Calculated properties

[r2SCAN] tetragonal Ti3Nb2 [I4/mmm], neutral H in an interstitial position (H_i), 25-atom supercell, Nb-rich conditions: energy of formation = -0.62 eV
[HSE06] hexagonal germanium diiodide [P63mc], 2D slab, 2L: average electron effective mass = 0.22 mₑ
[r2SCAN+SOC] hexagonal CaLa2Ag6(10-10) [P6/mmm], t_film = 21.4 Å: workfunction = 3.37 eV
[r2SCAN] Sc6InGa [P4/mmm], Si substituting for Ga, 1 in 4: substitution energy E_sub = -0.14 eV
[LDA] Mn2Pd3Au6 [C2/m], (001) surface, 9.8 Å film: density of states N(E) averaged over approximately E_F ± 0.2 eV = 0.441 states/eV per atom, spin polarization around the Fermi energy = -20.43 %, largest local magnetic moment (spin contribution) = 3.963 μB
[PBEsol+DMFT] cubic MnFe2Si [Fm-3m]: largest long-lived d-shell local moment in the paramagnetic state = 2.662 μB, largest instantaneous d-shell magnetic moment = 3.008 μB
[HSE06] trigonal LaGa2Ge2(11-20) [P-3m1], t_film = 4.4 Å: workfunction = 3.81 eV
[HSE06] trigonal ordered Ta0.5Nb0.5WSe4 [P3m1], neutral vacancy on the Se sublattice (V_Se) (site 2 of 8), 36-atom supercell, elemental reference states (remark: doubtful: it includes the strain energy of another functional's geometry): energy of formation = 3.63 eV
[optB88-vdW] rhombohedral ordered SnS1.5Se0.25Te0.25 [R3m], neutral Te interstitial (Te_i), 24-atom supercell, elemental reference states (remark: doubtful): energy of formation = 0.84 eV
[r2SCAN+rVV10] Co3Ga [I4/mmm], (100) surface, 7.2 Å film: density of states N(E) averaged over approximately E_F ± 0.2 eV = 0.511 states/eV per atom, spin polarization around the Fermi energy = -34.34 %, largest local magnetic moment (spin contribution) = 1.946 μB
[PBEsol] BaScAu [P4/nmm], (101) surface, 12.1 Å film: surface formation energy = 0.85 J/m^2
[BEEF-vdW] tetragonal AgCu2 [I4/mmm], neutral vacancy on the Ag sublattice (V_Ag), supercell size: 27 atoms: density of states N(E) averaged over approximately E_F ± 0.4 eV = 0.291 states/eV per atom
[DD-r2SCANH] rutile germanium dioxide, Ni incorporated on the Ge sublattice (Ni_Ge), 1 in every 16 substituted: computed energy of the lowest unoccupied state relative to the highest occupied state = 3.359 eV
[SevenNet-0 (machine-learned potential)] tetragonal Sc2AsSe [P4/mmm], neutral vacancy on the Se sublattice (V_Se), 32-atom supercell, elemental reference states: energy of formation = 4.03 eV
[MEAM (force field)] MnFe7 [Cmmm] (remark: without LO-TO splitting): maximum zone-center phonon frequency (no LO-TO splitting) = 273 cm⁻¹
[BEEF-vdW] monoclinic Sc5ZrP6(010) [C2/m], t_film = 11.1 Å: workfunction = 4.18 eV